{"formula": "orthorhombic KAuH2", "sg": "Immm, No. 71", "xc": "PET-OMAD-S (machine-learned potential)", "ΔE_f [eV/atom]": -0.13}
{"formula": "monoclinic HSbS2", "sg": "C2/m, No. 12", "xc": "BLYP+D3", "ΔE_f [eV/atom]": -0.31}
{"formula": "trigonal YCu2As2", "sg": "P-3m1, No. 164", "xc": "optB88-vdW", "ΔE_f [eV/atom]": -0.61}
{"formula": "CdHg2Te3", "sg": "I-4m2", "xc": "SOGGA", "ΔE_f [eV/atom]": -0.19}
{"formula": "Sc3Mn2Zn", "sg": "P4/mmm", "xc": "HSE", "remark": "doubtful", "ΔE_f [eV/atom]": -0.17}
{"formula": "trigonal PdAg2", "sg": "P-3m1, No. 164", "xc": "revTPSS", "remark": "doubtful: it includes the strain energy of another functional's geometry", "ΔE_f [eV/atom]": -0.04}
{"formula": "monoclinic HfTaSi2CGe3", "sg": "Cm, No. 8", "xc": "r2SCAN+SOC", "ΔE_f [eV/atom]": 0.10}
{"formula": "monoclinic BiSbTe3", "sg": "P21/m, No. 11", "xc": "r2SCAN+SOC", "remark": "doubtful: it includes the strain energy of another functional's geometry", "ΔE_f [eV/atom]": -0.11}
{"formula": "Cu2Ga2Se3S", "sg": "C2", "xc": "MS-B86bl", "ΔE_f [eV/atom]": -0.42}
{"formula": "orthorhombic TaNbTiN3", "sg": "Amm2, No. 38", "xc": "RPA@r2SCAN", "remark": "doubtful: it includes the strain energy of another functional's geometry", "ΔE_f [eV/atom]": -1.28}
{"formula": "tetragonal BeAg2TiSe4", "sg": "I-42m, No. 121", "xc": "SevenNet-l3i5 (machine-learned potential)", "ΔE_f [eV/atom]": -0.57}
{"formula": "monoclinic GeZr2O6", "sg": "Cm, No. 8", "xc": "BLYP", "remark": "doubtful: it includes the strain energy of another functional's geometry", "ΔE_f [eV/atom]": -2.79}
{"formula": "monoclinic Sn3Se2Te", "sg": "P21/m, No. 11", "xc": "BEEF-vdW", "remark": "doubtful: it includes the strain energy of another functional's geometry", "ΔE_f [eV/atom]": -0.38}
{"formula": "ZrTiMoN3", "sg": "Imm2", "xc": "MACE-MPA-0 (machine-learned potential)", "ΔE_f [eV/atom]": -1.25}
{"formula": "Pt2P3N", "sg": "P21", "xc": "HSE", "ΔE_f [eV/atom]": -0.44}
{"formula": "hexagonal Sc4SbGaN2", "sg": "P-6m2, No. 187", "xc": "optB86b-vdW", "ΔE_f [eV/atom]": -1.39}
{"formula": "Mo3Cr5", "sg": "P4/mmm", "xc": "mBEEF", "ΔE_f [eV/atom]": 0.24}
{"formula": "tetragonal La3AuCu2", "sg": "P4/mmm, No. 123", "xc": "HSE", "ΔE_f [eV/atom]": -0.35}
{"formula": "rhombohedral BeHgZn2S4", "sg": "R3m, No. 160", "xc": "HSE", "ΔE_f [eV/atom]": -0.77}
{"formula": "hexagonal Ru5Pt", "sg": "P-6m2, No. 187", "xc": "r2SCAN+rVV10", "ΔE_f [eV/atom]": 0.01}
{"formula": "tetragonal Sr2SiGeN4", "sg": "I-4, No. 82", "xc": "SevenNet-l3i5 (machine-learned potential)", "ΔE_f [eV/atom]": -0.87}
{"formula": "hexagonal ordered Mo0.75W0.25N2", "sg": "P-6m2, No. 187", "xc": "r²SCAN", "remark": "doubtful: two programs disagree under PBEsol", "ΔE_f [eV/atom]": -0.39}
{"formula": "YPdZn", "sg": "Cmcm", "xc": "r2SCAN+SOC", "ΔE_f [eV/atom]": -0.76}
{"formula": "tetragonal ordered Cs0.5Rb1.5S", "sg": "P-4m2, No. 115", "xc": "GGA-PBEsol", "ΔE_f [eV/atom]": -1.04}
{"formula": "monoclinic Ca4Pd4MgZn", "sg": "C2/m, No. 12", "xc": "DFT-LDA", "remark": "doubtful: it includes the strain energy of another functional's geometry", "ΔE_f [eV/atom]": -0.67}
{"formula": "Nb11Cu", "sg": "Immm", "xc": "SevenNet-0 (machine-learned potential)", "ΔE_f [eV/atom]": 0.05}
{"formula": "orthorhombic Li3Lu2ScPt3Sn3", "sg": "Imm2, No. 44", "xc": "PET-OMAD-S (machine-learned potential)", "ΔE_f [eV/atom]": -0.91}
{"formula": "cubic InScCu4", "sg": "F-43m, No. 216", "xc": "vdW-DF2", "remark": "doubtful: it includes the strain energy of another functional's geometry", "ΔE_f [eV/atom]": -0.14}
{"formula": "tetragonal BaPtZn2Ge", "sg": "I4mm, No. 107", "xc": "MS0", "ΔE_f [eV/atom]": -0.53}
{"formula": "orthorhombic In5NP3As", "sg": "Imm2, No. 44", "xc": "MS2", "remark": "doubtful: it includes the strain energy of another functional's geometry", "ΔE_f [eV/atom]": -0.08}
{"formula": "tetragonal LaRh2Si2N", "sg": "I4/mmm, No. 139", "xc": "PET-OMAD-S (machine-learned potential)", "ΔE_f [eV/atom]": -1.21}
{"formula": "monoclinic TaWGe2", "sg": "Pm, No. 6", "xc": "PET-OMat-S (machine-learned potential)", "ΔE_f [eV/atom]": 0.17}